[DD-r2SCAN] GaP, Mg-for-Ga substitution (MgGa), energetically preferred configuration in each charge state (remark: not checked against measurements): isotropic principal value of the elastic dipole (positive if it expands the crystal) (charge -1, Fermi level at the valence band top) = 4.0 eV
[HSE] GaSb, Si-for-Sb substitution (SiSb), energetically preferred configuration in each charge state (remark: not checked against measurements): isotropic principal value of the elastic dipole (positive if it expands the crystal) (charge -1, Fermi level at the valence band top) = -5.4 eV
[HSE] TeZn, Al-for-Zn substitution (AlZn), energetically preferred configuration in each charge state (remark: not checked against measurements): isotropic principal value of the elastic dipole (positive if it expands the crystal) (charge +1, Fermi level at the valence band top) = 1.8 eV
[HSE] SeZn, As-for-Se substitution (AsSe), energetically preferred configuration in each charge state (remark: not checked against measurements): isotropic principal value of the elastic dipole (positive if it expands the crystal) (charge -1, Fermi level at the valence band top) = 0.2 eV
[HSE] BN (F-43m), Ti on B's site, in its lowest form at each charge (remark: not checked against measurements): isotropic principal value of the elastic dipole (positive if it expands the crystal) (charge -1, Fermi level at the valence band top) = 33.5 eV
[r²SCAN] Nb, Mo substitutional (MoNb) (remark: the same calculation in PBEsol missed its lab check): isotropic principal value of the elastic dipole (positive if it expands the crystal) = -3.0 eV
[DD-r2SCAN] InP, Sb-for-In substitution (SbIn), energetically preferred configuration in each charge state: isotropic principal value of the elastic dipole (positive if it expands the crystal) (charge +2, Fermi level at the valence band top) = 2.6 eV
[r²SCAN] AsGa, interstitial Cr atom (Cr_i), at the global minimum of its migration energy profile (remark: this method missed its lab check): isotropic principal value of the elastic dipole (positive if it expands the crystal) (charge +1, Fermi level at the valence band top) = 6.3 eV